Simulation summary

Calculations on the reaction aniline → NHPh* + H* (by N-H scission, opening one of the surface's Si-O bonds) on amorphous SiO2 with 4.1 Si-CH3 per nm² (1.45 nm² cell, gas at 10 Pa) with transition-state theory on rev-vdW-DF2//r2SCAN+rVV10 (remark: this method missed its lab check on sticking probabilities; may include the release of crowding strain; one patch of a glass that a learned potential made; the product can fall back, so it assumes a further step that takes 1 s; the saddle covers only part of the step; the slab may have a lower form) yield a log10(r_net / s⁻¹) per site at 150 °C, competing reactions neglected of -11.9, a log10(r_net / s⁻¹) per site at 250 °C, competing reactions neglected of -12.2, a log10(r_net / s⁻¹) per site at 350 °C, competing reactions neglected of -12.5 and a log10(r_net / s⁻¹) per site at 450 °C, competing reactions neglected of -12.6.